Computed values

Q: What does r2SCAN give for Rh2NiAl4 (space group R-3m) (-3% biaxial strain in the (0001) plane)?
A: The density of states within about 0.2 eV of the Fermi energy is 0.243 states/eV per atom, the E(ε) − E(0) is 25.78 meV per atom and the mean in-plane normal stress in the tension-positive convention is -9.980 GPa.

Q: What does LDA give for CoHfC2 (space group #129)?
A: The density of states within about 0.2 eV of the Fermi energy is 0.452 states/eV per atom.

Q: What does r2SCAN give for ZnPbTe2 (space group #166) (P = 0.5 GPa)?
A: The density of states within about 0.2 eV of the Fermi energy is 0.115 states/eV per atom.

Q: What does BEEF-vdW give for InBN2 (space group #187) (fixed GaBN2 cell) (remark: doubtful: it relaxed to a cell whose proportions differ from the given one's by over 8%)?
A: The density of states within about 0.2 eV of the Fermi energy is 0.205 states/eV per atom and the Fermi velocity averaged over the Fermi surface is 2.604 10⁵ m/s.

Task: estimate the LDA result for WAs (space group #62).
Answer: density of states within about 0.2 eV of the Fermi energy 0.451 states/eV per atom

Q: What does LDA give for Tl8Al (space group I4/mmm)?
A: The density of states within about 0.2 eV of the Fermi energy is 0.435 states/eV per atom.

Task: estimate the PBEsol result for TiWBa2O6 (space group #225).
Answer: density of states within about 0.2 eV of the Fermi energy 0.284 states/eV per atom, Voigt–Reuss–Hill shear modulus 104.4 GPa, Young's modulus (Voigt–Reuss–Hill average) 263.8 GPa, Poisson's ratio (Hill) 0.263, longitudinal sound velocity v_l (polycrystalline) 6.442 km/s and shear sound speed (polycrystalline) 3.652 km/s

Task: estimate the SOGGA result for BaPd2P2 (space group C2/m) (at 3 GPa) (remark: doubtful).
Answer: density of states within about 0.2 eV of the Fermi energy 0.474 states/eV per atom

Q: What does BEEF-vdW give for TiAsS4 (space group #10)?
A: The density of states within about 0.2 eV of the Fermi energy is 0.395 states/eV per atom.

Task: estimate the optB88-vdW result for Cu3AgNi (space group #8).
Answer: density of states within about 0.2 eV of the Fermi energy 0.431 states/eV per atom

As measured, unstrained MnAl (τ, P4/mmm) has an ordered moment of 1.94 μB (for Mn).
Task: estimate the HSE06 result for MnAl (manganese aluminum) (space group #221) (under biaxial strain of +2.4% in the (001) plane).
Answer: density of states within about 0.2 eV of the Fermi energy 0.297 states/eV per atom, degree of spin polarisation around E_F -49.85 % and largest local spin magnetic moment μ_spin 3.891 μB

Q: What does WC give for Cu2InRh (space group #25) (fixed RhAgCu2 cell)?
A: The density of states within about 0.2 eV of the Fermi energy is 0.499 states/eV per atom.